uncovered Cu(111) compared with a SiOCH surrogate, methylated amorphous SiO2 carrying 2.8 Si-bound CH3 and 1.4 OH per nm², initial uptake of tricarbonyl(1,3-cyclohexadiene)ruthenium after the inhibitor (dimethylamino)trimethylsilane (100 Pa; a layer with a one-molecule gap in each cell wherever it stays, which leaves SiOCH with none), precursor pressure of 10 Pa by transition-state theory on rev-vdW-DF2//r²SCAN+rVV10 (no better than guessing on published processes) (remark: this method missed its lab check on sticking probabilities; first steps on ideal surfaces, not a film's selectivity; one patch of a glass that a learned potential made; the limits are for a further step that takes 1 s or no time; the slab may have a lower form; this approach missed its lab check on selectivity) -> lower bound on the uptake rate on Cu(111) relative to that on SiOCH at 150 °C, as log10 12.0, lower bound on the uptake rate on Cu(111) relative to that on SiOCH at 250 °C, as log10 7.8, lower bound on the uptake rate on Cu(111) relative to that on SiOCH at 350 °C, as log10 4.9, upper limit of the log10 uptake-rate ratio Cu(111)/SiOCH at 150 °C 17.6, upper limit of the log10 uptake-rate ratio Cu(111)/SiOCH at 250 °C 15.2, upper limit of the log10 uptake-rate ratio Cu(111)/SiOCH at 350 °C 13.3